compound, symmetry, theory, result
orthorhombic BeCsO₄V, "Pnma, #62", r2SCAN shifted to the HSE06 gap, real part of the refractive index for E ∥ a at 589 nm 1.88; b-axis refractive index at 589 nm 1.87; RI at 589 nm (along c) 1.88
ErCu(TeO3)2Cl, P21/c, r2SCAN shifted to the HSE06 gap, refractive index n for 589 nm light polarised at 3° to the c axis 1.87; b-axis refractive index at 589 nm 1.97; principal refractive index at 589 nm (axis close to the bc-plane normal) 2.05
Ba4FeTi2O10, Cmce, r2SCAN+U shifted to the HSE06 gap, real part of the refractive index for E ∥ a at 589 nm 2.14; b-axis refractive index at 589 nm 2.22; RI at 589 nm (along c) 2.21
monoclinic Cl₂MnO₂Pb₂, "C2/m, #12", r2SCAN+U+rVV10 shifted to the HSE06 gap, refractive index at 589 nm approximately along c* 2.19; 589 nm refractive index along an indicatrix axis inclined at 3° to a 2.23; b-axis refractive index at 589 nm 2.25
monoclinic AsF₆FeK, "C2, #5", r2SCAN+U shifted to the HSE06 gap, b-axis refractive index at 589 nm 1.51; refractive index n for 589 nm light polarised at 9° to the c axis 1.53; principal refractive index at 589 nm (axis close to the bc-plane normal) 1.59
orthorhombic Ca₃PbPo₄, "Pmmm, #47", r2SCAN shifted to the HSE06 gap + SOC, real part of the refractive index for E ∥ a at 589 nm 3.30; b-axis refractive index at 589 nm 1.86; RI at 589 nm (along c) 3.92
C7H8N2O4, P-1, r2SCAN+rVV10 shifted to the HSE06 gap, refractive index at 589 nm for light polarized at 14° to b 1.59; 589 nm refractive index along an indicatrix axis inclined at 23° to a 1.67; refractive index n for 589 nm light polarised at 34° to the c axis 1.88
monoclinic C₁₁H₁₃N₃O₃, "P2₁, #4", r2SCAN+rVV10 shifted to the HSE06 gap, principal refractive index at 589 nm (axis close to the bc-plane normal) 1.58; b-axis refractive index at 589 nm 1.93; refractive index n for 589 nm light polarised at 7° to the c axis 2.00